When intermetallic TiTaIr$_{2}$Co$_{4}$ (#25) is calculated with DFT (PBEsol), the density of states N(E) averaged over approximately E$_{F}$ ± 0.4 eV is 1.017 states/eV per atom. We ran r²SCAN+SOC on zinc at the indium position (Zn$_{\mathrm{In}}$) in intermetallic Zr$_{6}$PdIn (#200) (1 in 4) and found that its substitution energy is 0.67 eV. We ran DFT (PBEsol) on aluminum at the arsenic position (Al$_{\mathrm{As}}$) in lanthanum bismuth arsenide La$_{4}$BiAs$_{2}$ (#11) (1 in 8) and found that its density of states N(E) averaged over approximately E$_{F}$ ± 0.4 eV is 0.806 states/eV per atom. When cobalt at the ruthenium position (Co$_{\mathrm{Ru}}$) in intermetallic Ru$_{2}$Al$_{3}$ (#139) (1 in 10) is calculated with r2SCAN meta-GGA, the substitution energy is 0.76 eV. When the (110) surface of K2MnH6 (Fm-3m) (8.6 Å film) is calculated with HSE06 hybrid DFT, the computed band-gap energy is 4.12 eV. When the (100) surface of Fe3PtNi2 (Cmmm) (3.6 Å film) is calculated with DFT (PBEsol), the average nearest-neighbor distance ⟨d$_{NN}$⟩ is 2.410 Å, the geometric slab thickness excluding atomic radii is 2.135 Å and the shortest interatomic distance d$_{min}$ is 2.364 Å. When the (010) face of intermetallic V$_{9}$Cu (#65) (5.9 Å film) is calculated with HSE06 hybrid DFT, the density of states N(E) averaged over approximately E$_{F}$ ± 0.2 eV is 0.910 states/eV per atom. When the (11$\bar{2}$0) face of intermetallic CoAg (#156) (8.1 Å film) is calculated with DFT (PBEsol), the total magnetic moment per atom is 0.86 μB/atom. When phosphorus at the sulfur position (P$_{\mathrm{S}}$) in a sheet of zirconium sulfide ZrS$_{2}$ (1 in 24) is calculated with r2SCAN meta-GGA, the a is 3.684 Å, the thickness between the outermost atoms is 2.961 Å, the doped-site bond distance d$_{avg}$, averaged over the 3 nearest neighbours is 2.572 Å and the ΔA$_{atom}$/A$_{atom}$ is -0.447 %. When magnesium at the copper position (Mg$_{\mathrm{Cu}}$) in Cu2 Ge1 Se1 Te2 (#8) (1 in 12) is calculated with r2SCAN meta-GGA, the a is 7.124 Å, the cell parameter along the b axis is 12.46 Å, the c is 6.907 Å, the doped-site bond distance d$_{avg}$, averaged over the 4 nearest neighbours is 2.727 Å and the per-atom volume change ΔV/V$_{0}$ is 2.023 %. When the (101) surface of Rh2CuAl3 (P4/mmm) (11.2 Å film) is calculated with OFR2 (remark: doubtful: it includes the strain energy of another functional's geometry), the E$_{surf}$ is 2.35 J/m2. When a neutral sulfur vacancy (V$_{\mathrm{S}}$) (next to 3 Cd and 1 Mg) in magnesium cadmium mercury sulfide Mg$_{2}$Cd$_{3}$HgS$_{6}$ (#8) (36-atom cell) is calculated with HSE06 hybrid DFT, the computed maximum gap around the Fermi energy is 2.211 eV and the computed HOMO-LUMO gap is 2.211 eV.